Calculated properties

Compound	Space group	Functional	Result
HfNiPt6	P4/mmm, tetragonal	r²SCAN	magnitude of the Ni quadrupole coupling constant 37.3 MHz; highest pure quadrupole resonance frequency of nickel 18.7 MHz
NaLi2NpBr8	P-1, triclinic	r2SCAN+U	magnitude of the Li quadrupole coupling constant 0.098 MHz; highest pure quadrupole resonance frequency of lithium 0.054 MHz
Sr2Ag3GaGe4	P-4m2	r²SCAN	magnitude of the Ga quadrupole coupling constant 15.1 MHz; highest pure quadrupole resonance frequency of gallium 7.55 MHz
Ca2MgRhO6	P2_1/c, monoclinic	r²SCAN	magnitude of the Mg quadrupole coupling constant 1.60 MHz; highest pure quadrupole resonance frequency of magnesium 0.461 MHz; electric field gradient (EFG) Vzz at rhodium nuclei -0.90 ×10²¹ V/m²; ηQ(Rh) 0.24